formula  space group  case  theory  remark  result
ordered W₀.₅Mo₀.₅S₂  Amm2  Re on the Mo site  r2SCAN+rVV10 with HSE06 band edges  -  zero phonon line (hole capture at charge 0) 1.17 eV; relaxation energy (hole capture at charge 0) 0.17 eV; mean phonon energy (hole capture at charge 0) 23 meV; lower bound on the Huang Rhys factor (hole capture at charge 0) 7.3; classical barrier to nonradiative capture (hole capture at charge 0) 1.47 eV; emission peak if radiative (hole capture at charge 0) 1.00 eV
Sc₂TeO₆  P4₂/mnm  Sb on the Te site  r2SCAN with HSE06 band edges  further charges may be stable  zero phonon line (electron capture at charge 0) 3.74 eV; relaxation energy (electron capture at charge 0) 1.04 eV; mean phonon energy (electron capture at charge 0) 60 meV; lower bound on the Huang Rhys factor (electron capture at charge 0) 17.3; classical barrier to nonradiative capture (electron capture at charge 0) 1.76 eV; emission peak if radiative (electron capture at charge 0) 2.70 eV